Compound  Space group  Functional  Mean interatomic distance between iridium and its 13 nearest neighbouring atoms [angstrom]
Ir3RhSn2  Pmn21  r²SCAN  2.886